Simulation summary

With HSE, we obtain for IrCuBa2Ge6 in Amm2, no. 38 a formation energy per atom of -0.46 eV/atom. Calculations on LaRhAl5 in P4/mmm with GGA-PBEsol (remark: without LO-TO splitting) yield a highest Γ-point phonon frequency of 354 cm⁻¹. With GGA-PBEsol, we obtain for WScO4 in Cmmm, no. 65 (at the lattice parameters of DyWO4) (remark: without LO-TO splitting) a highest Γ-point phonon frequency of 645 cm⁻¹. Calculations on hexagonal-diamond germanium in P63/mmc, no. 194 (under uniaxial strain of +1% in the [1-100] direction) with optB88-vdW yield an E(ε) − E(0) of 0.725 meV/atom and a uniaxial normal stress (compression negative) of 1.034 GPa. Calculations on V3As in Pm-3n, no. 223 (at the lattice parameters of V3P) with r²SCAN yield a wavenumber of the lowest-lying optical phonon at the Brillouin zone centre (negative if imaginary) of 175.8 cm⁻¹. With HSEsol, we obtain for SnCu4In in F-43m, no. 216 a DOS near E_F (about ±0.2 eV) of 0.193 states/eV per atom. Calculations on ZrSi2-type hafnium disilicide ((010)-plane biaxial strain: +1.5%) with SOGGA yield a DOS near E_F (about ±0.2 eV) of 0.255 states/eV per atom, an E(ε) − E(0) of 6.650 meV/atom and an average in-plane stress (σ_xx + σ_yy)/2 (tensile > 0) of 4.464 GPa. With PET-OMat-S+D3(BJ) (machine-learned potential), we obtain for CdMgSTe in P3m1, no. 156 (under uniaxial strain of +0.5% in the [0001] direction) a cell volume per atom of 28.7 Å^3/atom. Calculations on AgTaHf in P4/nmm, no. 129 with GGA-PBEsol yield an elastic stiffness c33 of 202.6 GPa, an elastic stiffness c44 of 83.19 GPa, a direction-averaged Drude plasma frequency of 4.825 eV, a Drude plasma frequency for light polarized in the basal plane of 5.281 eV, a c-axis Drude plasma frequency of 3.750 eV and a mean ρ_0 × λ over crystal directions of 9.830 10⁻¹⁶ Ω m². Calculations on PtPdSn4 in P4/mmm with HSE yield a cell volume per atom of 22.7 Å^3/atom. With HISS, we obtain for InBaGeH in P3m1, no. 156 a bulk modulus B_0 of 45 GPa. With AM05, we obtain for half-Heusler ZrPdGe in F-43m an effective mass of electrons of 0.68 m_0. Calculations on Ga2CuAgSe2Te2 in C2, no. 5 with HISS yield a cell volume per atom of 26.0 Å^3/atom. With rMS-RPBEl, we obtain for Pb2Ge3C in Cm, no. 8 (pressurized to 2 GPa) a DOS near E_F (about ±0.2 eV) of 0.129 states/eV per atom. With MACE-MPA-0 (machine-learned potential), we obtain for RuInKH6 in P312, no. 149 a cell volume per atom of 13.0 Å^3/atom. Calculations on PbW5 in Cmmm, no. 65 with BEEF-vdW yield a formation energy per atom of 0.62 eV/atom.